DFT results

AlNi3La2Si4 (P-4m2)
functional: r2SCAN meta-GGA
Drude plasma energy ħΩ_p: 4.20 eV
Fermi velocity v_F (rms): 5.27 ×10⁵ m/s
λ × ρ_0: 15.9 ×10⁻¹⁶ Ω m²
lowest plasma frequency ω_p: 2.20 eV
plasma frequency along the direction where it is highest: 4.90 eV
product of bulk resistivity and mean free path (ρ_0λ) along the optimal axis: 11.9 ×10⁻¹⁶ Ω m²

HfPtCu4 (F-43m)
functional: r2SCAN meta-GGA
Drude plasma energy ħΩ_p: 2.93 eV
Fermi velocity v_F (rms): 4.13 ×10⁵ m/s
λ × ρ_0: 26.9 ×10⁻¹⁶ Ω m²

Pd5HfSc4 (P4/mmm)
functional: r2SCAN meta-GGA
Drude plasma energy ħΩ_p: 5.67 eV
Fermi velocity v_F (rms): 5.48 ×10⁵ m/s
λ × ρ_0: 8.98 ×10⁻¹⁶ Ω m²
lowest plasma frequency ω_p: 5.03 eV
plasma frequency along the direction where it is highest: 5.96 eV
product of bulk resistivity and mean free path (ρ_0λ) along the optimal axis: 8.17 ×10⁻¹⁶ Ω m²

WMo14Al (P4/mmm)
functional: r2SCAN meta-GGA
Drude plasma energy ħΩ_p: 4.35 eV
Fermi velocity v_F (rms): 4.93 ×10⁵ m/s
λ × ρ_0: 14.0 ×10⁻¹⁶ Ω m²
lowest plasma frequency ω_p: 4.34 eV
plasma frequency along the direction where it is highest: 4.37 eV
product of bulk resistivity and mean free path (ρ_0λ) along the optimal axis: 13.9 ×10⁻¹⁶ Ω m²